DFT results

Within MACE-MPA-0 (machine-learned potential), Ga₂PtLa [Cmcm, no. 63] is found to have a lowest optical-branch frequency at the BZ center (negative for an imaginary mode) of 56.68 cm⁻¹.

Within r²SCAN, SrScAgTe3 [P21/m] is found to have a me* of 0.51 m_e.